Computed values

When the dissociation of adsorbed CH3OH into adsorbed CH2OH and H on CH2CHCH2-precovered Mo(110) (2.7 CH2CHCH2 per nm²) (periodic surface cell of 1.12 square nanometres) is calculated with r2SCAN+rVV10//rev-vdW-DF2 (remark: the same calculation in rev-vdW-DF2 missed its lab check on clean surfaces' barriers; any barrier to entering the layer is left out), the E_a,app (from the gas-phase reactant) is 0.12 eV.
When S solute at the fcc Rh Σ3 (111)[1-10] STGB (coherent twin) (dopant on Rh site, 1.33 dopant atoms/nm²) is calculated with PBEsol + Landauer transport (remark: the same calculation in r2SCAN missed its lab check on pure metals' clean boundaries; may not be converged), the added area-specific resistance vs. the undoped boundary is 0.0953 fΩ m², the AR is 0.173 fΩ m², the average reflection probability R is 27.6 % and the Landauer conductance per unit area is 1.594 ×10¹⁵ S/m².
We ran r2SCAN meta-GGA on Si on Ga's site next to a vacancy of In in InGaZnO4 (P2/m) (Ga and Zn ordered in rows, charge -2, C1 symmetry, local vibrational mode: the highest of 4, mainly a stretch of O-Si) (remark: its lab check passed, but had no case like this) and found that its Δω_harm (²⁸Si→³⁰Si at defect Si) is -8.8 cm-1 and its ¹⁶O → ¹⁸O isotope shift of the harmonic frequency for an O atom 1.63 Å from the defect Si atom is -33.6 cm-1.
We ran r2SCAN meta-GGA on an isolated 1.24 nm thick (111) slab of cubic Cu (Fm-3m) (6 monolayers) (remark: not checked against measurements) and found that its energy per atom relative to the bulk crystal at 0 K is 0.177 eV per atom and its surface excess energy based on nominal area at 0 K is 1.54 J m⁻².
When Ge-site N substitution at the I3 (T2) fault lying in the (0001) plane of hexagonal Ge (P6_3/mmc) (charge state +1, relative to its bulk site) is calculated with PBEsol on rescaled r2SCAN geometries (VASP) (remark: not checked against measurements; the charge may not stay on the guest), the E_site at d = 1.2 Å from the fault center (hexagonal layer) is -0.009 eV, the E_site at d = 2.1 Å from the fault center (cubic layer) is -0.007 eV and the E_site at d = 4.5 Å from the fault center (cubic layer) is -0.002 eV.
We ran PBE0-D3(BJ) on r2SCAN+rVV10 geometries on the reaction B-O + HF → B-F + H-O of one molecule with one B-O bond in amorphous Si28B6P4O75 (BPSG, 3 B : 2 P : 14 Si) (local environment of one typical 1.36 Å bond: 3 O around the attacked B, 1 B and 1 Si around the departing O, with a 127° bond angle at the latter) (remark: barely checked against measurements; the glass is a bond-switching model; probably about 0.2 eV too low, to judge by coupled cluster on molecules; the attacked bond doesn't fully break) and found that its barrier height ΔE‡ relative to the infinitely separated molecule and glass is 0.97 eV and its activation energy E_a from the lowest-energy pre-reaction state at the bond is 1.59 eV.
When the reaction Ru(CH2CHCHCH2)(PhEt)* → Ru(cyclo[C(CH2CH2)CHCHCHCHCH])(CH2CHCHCH2)* + H* on Ru(10-15) (PhEt: ethylbenzene) is calculated with harmonic transition-state theory on rev-vdW-DF2 (remark: this method missed its lab check on barriers; DFT didn't follow the whole path; further bonds break past the saddle), the log10 of the forward rate constant in s⁻¹ at 200 °C is 5.9, the log10 of the forward rate constant in s⁻¹ at 300 °C is 6.9, the log10 of the forward rate constant in s⁻¹ at 400 °C is 7.6 and the log10 of the reaction probability per incident gas molecule at 300 °C is 0.0.
When an O atom (neighbours Ga at 1.79 Å (which has 4 O), In at 2.09 Å (5 O), In at 2.13 Å (5 O); 2.31 Å from the defect) at an O vacancy holding one H (charge +1; as H on metal; the missing O was bonded to 2 In, 1 Ga and 1 Zn; nearest metals Zn at 1.9 Å, In at 2.2 Å, Ga at 2.4 Å, In at 2.6 Å and Zn at 3.1 Å) in amorphous indium gallium zinc oxide with an atomic ratio of In:Ga:Zn = 2:1:2 is calculated with HSE06 on r2SCAN geometries (remark: such values missed their lab check; a learned potential made the glass), the nuclear quadrupole coupling constant C_Q of ¹⁷O is 4.97 MHz and the electric-field-gradient (EFG) asymmetry η is 0.47.
We ran ωB97M(2)//PBE0-D3(BJ) on the gas-phase reaction TiCp2HMe → TiCp2 + CH4 (remark: not checked against measurements) and found that its enthalpy of reaction at 298 K is 10.4 kJ mol⁻¹.
We ran harmonic transition-state theory on r2SCAN+rVV10//rev-vdW-DF2 on the reaction CH3O* → HCHO* + H* on Si-terminated C54-TiSi2(111) (remark: the same calculation in rev-vdW-DF2 missed its lab check on barriers) and found that its log10 of the forward rate constant in s⁻¹ at 200 °C is -1.1, its log10 of the forward rate constant in s⁻¹ at 300 °C is 1.2, its log10 of the forward rate constant in s⁻¹ at 400 °C is 2.9 and its log10 k_b (s⁻¹ per site, unit coverages) at 300 °C is 4.6.
We ran r2SCAN + T-matrix and Boltzmann transport on Zn on Si's site in 4H-SiC (P63mc) (4H polytype, hexagonal (h) Si site, charge -2, no free-carrier scattering, 1e20 defects/cm³, averaged over directions) (remark: this method missed its lab check on dopants that give free carriers; the defect's scattering is probably a little low) and found that its lattice thermal conductivity (T = 300 K, boundary mean free path Λ_b = 20 nm) is 25.1 W m-1 K-1, its lattice thermal conductivity (T = 300 K, boundary mean free path Λ_b = 100 nm) is 53.8 W m-1 K-1 and its lattice thermal conductivity (T = 300 K, boundary mean free path Λ_b = 1000 nm) is 96.5 W m-1 K-1.
We ran r2SCAN+rVV10 on the removal of one surface atom as SiCl4(g) on Si(111), with one Cl on each top Si atom, after adsorbing 10.4 Cl per nm² (1.15 nm² cell) (remark: not checked against measurements; a rebuilt layer, which a real surface needn't reach; an upper bound) and found that its removal energy at the easiest site found, with any ligands taken from the surface is 3.83 eV.
We ran RPBE + defect scattering theory on interstitial Co in NiSi2 (Fm-3m) (remark: not checked against measurements; the real crystal may never be dilute in its defects) and found that its residual resistivity per atomic percent in the dilute limit is 14.9 μΩ cm per at.%.
When the N interstitial in the (211) twin boundary of MoSi2 with the C11b structure (Γ = 1/0.85 atoms/nm²) is calculated with RPBE (remark: not checked against measurements), the interstitial segregation energy from bulk MoSi2 at the lowest-energy segregation site (negative if exothermic) is -1.91 eV.
When the etch step (*CH2)(*O)2SiF + HCl(g) → (*CH2)(*O)SiClF + *OH (HCl breaking the Si-O back bond; CH2 in place of one of the site's O neighbours) on low-cristobalite SiO2(101) carrying 4.9 single silanol (≡Si–OH) sites per nm² (lateral cell size: 1.63 nm²) is calculated with r2SCAN+rVV10, the ZPE correction to the activation energy from the adsorbed state is 0.06 eV, the zero-point energy correction to the TS energy with respect to the isolated reactants is 0.12 eV, the zero-point energy term in the adsorption energy of the pre-reaction complex is 0.06 eV and the ZPE correction to the reaction energy (separated reactants → product) is 0.14 eV.
When an ordered monolayer of the amine C6H7N (R-NH2 → RNH2*, R = phenyl) on bare monoclinic HfO2(001) (2.53 molecules per nm², 2 per cell) is calculated with rev-vdW-DF2 (remark: includes a rearrangement of the surface), the mean number of surface anchoring bonds is 1.5 per molecule, the average N–Hf bond length (molecule–surface) is 2.34 Å and the adsorbate–substrate bond distance r(C–Hf) is 2.97 Å.
When gaseous ScCl3(NCMe) (name: (acetonitrile)trichloroscandium) is calculated with ωB97X-D3(BJ), the central atom–ligand distance d(Sc–Cl) is 2.292 Å, the interatomic distance d(Sc-N) is 2.238 Å, the angle between two Sc–Cl bonds is 117 degrees, the smallest chlorine–scandium–nitrogen angle is 100 degrees and the largest angle subtended at Sc by Cl and N is 101 degrees.
We ran r2SCAN+rVV10 on WF6 adsorbed on θ-TaN(0001) terminated by a complete layer of NH at the sites of the next N (molecular adsorption, coverage 1.12 nm⁻²) (remark: the program warned about an electronic state; an idealized termination) and found that its Q_Bader(adsorbate), net is -0.58 e, its adsorbate-induced work function change is 2.24 eV and its absolute value of the Hirshfeld magnetic moment on the adsorbate is 0.58 Bohr magnetons.
We ran r2SCAN meta-GGA on an added oxygen atom in amorphous Ru37Ta37N26 (in one cell, at the highest saddle of the easiest endless path, with nearby atoms Ta 2.02, Ru 2.03, Ru 2.05, Ta 2.16, Ta 2.53 Å away) (remark: a learned potential made the glass; no mode is imaginary here, as the unstable one also moves the host) and found that its frequency of the lowest of three localized O vibrations with the host held fixed is 173 cm-1, its ν_2 of O (fixed host, ν_1 ≤ ν_2 ≤ ν_3) is 457 cm-1 and its ω_max of the three O vibrational modes in the frozen-host approximation is 656 cm-1.
When nitrogen substituting for oxygen together with added hydrogen near the amorphous HfO2/amorphous InGaZn4O7 interface (0.5 angstroms inside the InGaZn4O7 (amorphous) from interface 1) is calculated with HISS (remark: one site in one model; the passivant doesn't stay bonded at the defect; a nearby site is lower; a lower state of another sort isn't counted; includes a wider rearrangement of the stack; its depth differs with its charge; the same calculation in HSE06 missed its lab check), the Fermi level above the amorphous InGaZn4O7 VBM at which charge states +4 and +3 have equal formation energy is 1.92 eV.
When Cu_{i} in alpha-Al2O3 (R-3c) (energetically preferred configuration in each charge state) is calculated with HSE06 hybrid DFT (remark: the supercell may bias an open shell's anisotropy; not checked against measurements), the formation energy shift per percent of tensile biaxial (001) strain, q = +3, at E_F = E_V is 65 meV/% and the dE_f/dε (uniaxial stress ∥ [100], tensile ε > 0, q = +3, E_F = E_VBM) is 23 meV/%.
We ran transition-state theory on CCSD(T)//PBE0-D3(BJ) on the gas-phase reaction Pt(MeCp)Me3 + NH3 → Pt(MeCp)Me2(NH2) + CH4 (remark: not checked against measurements; the barrier from the reactants' complex may be much higher) and found that its base-10 logarithm of the per-molecule reaction rate in s⁻¹ at 200 °C and p(co-reactant) = 100 Pa is -20.3, its base-10 logarithm of the per-molecule reaction rate in s⁻¹ at 300 °C and p(co-reactant) = 100 Pa is -16.3 and its base-10 logarithm of the per-molecule reaction rate in s⁻¹ at 400 °C and p(co-reactant) = 100 Pa is -13.5.
When an O atom (bonded to 2 In, 1 Ga and 1 Zn; 3.93 Å from the defect) at interstitial H (charge -1; as H on metal; nearest metals In at 1.8 Å, In at 2.2 Å, Ga at 2.9 Å, In at 3.0 Å and Zn at 3.7 Å) in amorphous indium gallium zinc oxide with an atomic ratio of In:Ga:Zn = 3:1:1 is calculated with LAK on r2SCAN geometries (remark: such values missed their lab check; a learned potential made the glass; usually not the lowest form at this charge; includes a lasting rearrangement of the glass), the nuclear quadrupole coupling constant C_Q of ¹⁷O is -1.95 MHz.
We ran PBE0-D3(BJ) on gaseous [AlMe2(OH)]2 and found that its permanent electric dipole moment is 0.02 D, its orbital energy of the HOMO is -7.19 eV, its computed ε_LUMO − ε_HOMO is 6.60 eV, its ZPE correction to the electronic energy is 453.8 kJ mol⁻¹, its standard entropy S° at 298 K is 490 J/(mol K) and its calculated harmonic wavenumber of the strongest IR absorption band is 718 cm-1.
When amorphous indium zinc oxide (1:1 In:Zn) with one O replaced by N (parent site O, CN = 3: Zn (1.96 Å), In (2.02 Å), In (2.14 Å)) is calculated with r2SCAN meta-GGA (remark: a learned potential made the glass; not checked against measurements, and a related check on crystals missed; one site in one model), the reaction energy ΔE for V_O (charge 0) + ½N2 → filled site (charge -1) with E_F at the conduction band minimum (negative if favourable) is 1.44 eV and the reaction energy ΔE for V_O (charge +2) + ½N2 → filled site (charge -1) with E_F at the conduction band minimum (negative if favourable) is 1.87 eV.
When P_{Y} in YAG (Y3Al5O12) (atoms exchanged with reservoirs of the pure elements) is calculated with HSE06 hybrid DFT (remark: a hybrid suits this metal reservoir poorly; not checked against measurements), the formation energy with the Fermi level at midgap is 8.33 eV, the preferred defect charge q with the electron chemical potential at mid-gap is 0.00 e, the charge-state +2 formation energy (E_F at the VB maximum) is 2.62 eV and the charge-state 0 formation energy (E_F at the VB maximum) is 8.33 eV.
When HF-mediated Si–N bond breaking with H3O⁺ participation in the Si(NHSiH3)(NH2)2-NHSiH3 cluster model of SiN_x in aqueous media (associative mechanism, 3 additional explicit waters, preformed etchant complex at 1 mol/L) is calculated with LC-ωPBE-D3(BJ)/SMD//B3LYP-D4 (remark: this method missed its lab check; probably overstates the barrier, as another protonated group would leave first; ωB97M-V's Si-N barriers are far below those from measured etch rates), the largest free energy barrier at 25 °C measured from the reactants or any preceding minimum is 47.8 kJ mol⁻¹ and the log10 of the Eyring rate constant per bond (s⁻¹) at 25 °C and 1 M preassociated etchant is 4.4.
We ran ωB97X-D3(BJ) on gaseous GeF4(OH2) (name: aquatetrafluorogermanium) and found that its largest angle subtended at Ge by F and O is 177 degrees.
When the acac* → CH3C(O)CHC(CH2)O* + H* step on the Al/Ir-terminated (110) facet of IrAl (acac: acetylacetonate) is calculated with r2SCAN+rVV10//rev-vdW-DF2 (remark: not checked against measurements), the energy change of the surface reaction, each species adsorbed on its own is -0.47 eV.
When hexagonal Hf5Sn3 (P6_3/mcm) (at the r2SCAN equilibrium geometry) is calculated with HSE06 + Boltzmann transport with a constant mean free path (remark: not checked against measurements), the transverse orbital magnetoresistance ratio averaged over three axes for field times mean free path of 100 T nm is 2.1 %, the transverse orbital magnetoresistance ratio averaged over three axes for field times mean free path of 1000 T nm is 44 %, the orbital contribution to the longitudinal magnetoresistance at Bλ = 100 T nm, averaged over x, y and z is 0.81 % and the orbital contribution to the longitudinal magnetoresistance at Bλ = 1000 T nm, averaged over x, y and z is 14 %.
When Mo_{Al} in wurtzite AlN (charge state +1, 2 unpaired electrons) is calculated with HSE06 hybrid DFT, the Mo–N distance to the 3 nearest N neighbors is 1.96 Å, the Mo–N bond-stretching force constant (3 nearest N neighbours) is 14.0 eV/Å², the d(Mo–N) for the 4th nearest N atom is 2.05 Å and the Mo–N stretching force constant for the 4th nearest N atom is 8.7 eV/Å².
We ran PBEsol on r2SCAN+rVV10 geometries on TiO2 (anatase, 8 f.u.) with Y on 2 of the Ti sites and F on 2 of the O sites (most stable configuration found, cell and ions fully relaxed, P-1 symmetry, ideal anatase axes (a ≤ b)) (remark: not checked against measurements; the anatase cell is partly reconstructed) and found that its average titanium Born charge along a is 5.73 e, its mean Born effective charge Z*_bb of Ti is 6.02 e, its mean Born effective charge Z*_cc of Ti is 5.55 e, its average yttrium Born charge along a is 3.92 e, its mean Born effective charge Z*_bb of Y is 4.28 e and its mean Born effective charge Z*_cc of Y is 4.03 e.